DFT results

r²SCAN run on Sr2ZrPbO6 (Pm) (remark: without LO-TO splitting) finished: highest-frequency Γ mode without LO–TO splitting = 740 1/cm
GGA-PBEsol run on ScGaAl2N4 (P4mm) finished: atomic volume = 9 Å^3/atom